DFT (r2SCAN) gives an Au substitutional on Ni (14-fold site) in Ni₂Ge (space group P6₃/mmc, no. 194) (1 in 24) a substitution energy of 1.16 eV. DFT (r2SCAN) predicts that an Ag substitutional on Ni (site 4 of 5) in CoPd₂Ni₅ (space group R3m, no. 160) (5% Ag) has a density of states within about 0.4 eV of the Fermi level of 1.050 states/eV per atom, a spin polarisation near the Fermi level of -73.56 %, a net spin moment of the cell of 23.78 μB and a largest spin moment on one atom of 2.016 μB. MVS gives BaSbAs (112̄0) (space group P3m1, no. 156) (12.0 Å film) a work function of 3.21 eV. DFT (LDA) gives Co11Si5 (space group Pm-3m) a formation energy of -0.39 eV/atom. DFT (r2SCAN) gives Ag₁₂CuAu (space group Cmmm, no. 65) a mean distance from Au to its 12 nearest neighbours of 2.843 Å. DFT (r2SCAN) gives a Ga substitutional on In in double perovskite Ba₂InSbO₆ (1 in 4) a substitution energy of 0.10 eV. DFT (PBEsol) predicts that a P substitutional on Se (site 1 of 3) in Cd₅HgSe₃Te₃ (space group P3m1, no. 156) (1 in 9) has a substitution energy of 1.79 eV. DFT (r2SCAN) predicts that the (100) surface of Pt5Cu4 (space group I4/mmm) (8.1 Å film) has a mean distance to the nearest neighbour of 2.571 Å, a distance between the film's outermost nuclei of 6.571 Å and a shortest distance between two atoms of 2.543 Å. hybrid DFT (HSE06) gives the (11-20) surface of SrCaAg2As2 (space group P-3m1) (4.5 Å film) an ionization potential of 3.82 eV. RS-DDH gives a Rh substitutional on Bi (site 2 of 2) in SrBi₂O₄ (space group C2/m, no. 12) (1 in 8) a calculated widest gap near the Fermi level of 2.836 eV, a calculated gap between filled and empty levels of 2.836 eV, a net spin moment of the cell of 2 μB and a largest spin moment on one atom of 1.111 μB. hybrid DFT (HSE06) predicts that the (110) surface of CuV2O6 (space group P-1) (6.4 Å film) has a largest spin moment on one atom of 0.752 μB. HSE12s predicts that SrRhCoSi₂ (space group I4̄m2, no. 119) has a density of states within about 0.4 eV of the Fermi level of 0.239 states/eV per atom.